DFT results

| Formula | Symmetry | System | Theory | Remark | Static k value |
|---|---|---|---|---|---|
| CaOBr | C2/m, No. 12 | - | GGA-PBEsol | - | 6.0 |
| K4H2ClBr | P2/m | at 8 GPa | r²SCAN | - | 4.4 |
| Cs2BaCd2Se4 (cesium barium cadmium selenide) | C2/m, No. 12 | uniaxial strain ∥ [100]: +1.2% | r²SCAN | - | 9.9 |
| Sr2TaNbO7 (strontium tantalum niobium oxide) | Cm, No. 8 | -1.5% (001) biaxial strain | GGA-PBEsol | - | 9.9 |
| Al6P5As | Pmm2 | - | GGA-PBEsol | doubtful | 10.7 |
| Be2PN3 | Cmc21, No. 36 | - | r2SCAN+D3(BJ)-ATM | - | 8.6 |
| Zn2AlBiO6 (zinc aluminum bismuth oxide) | R3, No. 146 | -3% (11-20) biaxial strain | r²SCAN | - | 14.3 |
| MgBeCd4Se2Te4 | C2, No. 5 | uniaxial strain ∥ [010]: +2% | r²SCAN | - | 10.0 |
| Cs2TiBr5I | I4mm | +1% biaxial strain in the (110) plane, other dimensions held | r²SCAN | - | 7.5 |
| Ga2SeTe2 | Imm2, No. 44 | +2% (001) biaxial strain | r²SCAN | - | 11.5 |
| Cs2LiAlCl6 (cesium lithium aluminum chloride) | Fm-3m, No. 225 | external pressure of 1.5 GPa | GGA-PBEsol | doubtful: two programs disagree under PBEsol | 10.3 |
| Ba4SSe3 | Pmmm, No. 47 | - | r2SCAN+D3(BJ)-ATM | - | 12.5 |